Computed values

LAK with a full core hole on r²SCAN geometries run on amorphous Ga-Zn mixed oxide with a molar Ga-to-Zn ratio of 1:5, O atom (neighbours Zn at 1.89 Å (which has 4 O), Ga at 1.90 Å (5 O), Zn at 1.94 Å (4 O); 3.5 Å from the defect) at an O vacancy (charge 0; the missing O was bonded to 1 Ga and 3 Zn; nearest metals Zn at 1.6 Å, Ga at 1.6 Å, Zn at 2.4 Å, Zn at 2.4 Å and Ga at 3.2 Å), spectrum broadened by 1 eV, photon energies calibrated using the experimental ZnO peak (remark: such values missed their lab check; a learned potential made the glass) finished: onset of the O K-edge absorption (where the cross-section reaches 0.25 Mb) = 531.63 eV, centroid of the O K-edge absorption (over 528 to 548 eV) = 538.80 eV, peak energy of the O K-edge absorption (1st of 4 peaks) = 534.6 eV, peak energy of the O K-edge absorption (2nd of 4 peaks) = 538.3 eV, peak energy of the O K-edge absorption (3rd of 4 peaks) = 542.6 eV, peak energy of the O K-edge absorption (4th of 4 peaks) = 546.2 eV
ωB97M-V/C-PCM//B3LYP-D4 run on WO2(OH)–OWO2OH + H2O (aqueous W–O cleavage, WO3 cluster model), hydrolyzed in pure water, 3 more waters included explicitly (remark: this method missed its lab check; the metal has fewer neighbors than in many solids, so may react far more easily than its film; the metal may hold too few waters; ωB97M-V's barriers on metals are below measured ones; forms with a further bridge, which can be much lower, were left out) finished: Gibbs energy barrier at 25 °C (largest rise from the reactants or any minimum reached first) = 35.7 kJ/mol, log10 of the Eyring rate per bond in s⁻¹ (25 °C, in pure water) = 6.5